Computed values

We ran HSE06+D3 on C22H24S2 in P-1 (under 2 GPa) (remark: doubtful) and found that its hole conductivity effective mass (directional harmonic mean) is 2.177 m_e.

We ran DFT-r2SCAN on Cs2InSb in P21/m (uniaxially strained by +1% along [010], zero transverse strain) and found that its hole conductivity effective mass (directional harmonic mean) is 1.300 m_e, its strain energy is 0.465 meV per atom and its axial stress under uniaxial loading (tensile positive) is 0.297 GPa.

We ran mBEEF on Ca3Sc2O6 in I4/mmm and found that its hole conductivity effective mass (directional harmonic mean) is 1.304 m_e.

We ran DFT-r2SCAN on HgMg4Se2Te3 in R3m (-1.6% uniaxial strain along [11-20]) and found that its hole conductivity effective mass (directional harmonic mean) is 0.292 m_e, its strain energy is 1.089 meV per atom and its axial stress under uniaxial loading (tensile positive) is -0.701 GPa.

When LaLuCl2Br4 in C2 is calculated with MGGAC (remark: doubtful), the hole conductivity effective mass (directional harmonic mean) is 2.052 m_e.

We ran mTASK on Cs4BeAsP in R3m and found that its hole conductivity effective mass (directional harmonic mean) is 1.786 m_e.

We ran PBEsol+D3(BJ) on SiCl4 in I-43m (under 1.5 GPa) and found that its hole conductivity effective mass (directional harmonic mean) is 1.719 m_e.

We ran DFT-r2SCAN on Lu8O8H7F in R3m and found that its hole conductivity effective mass (directional harmonic mean) is 1.186 m_e.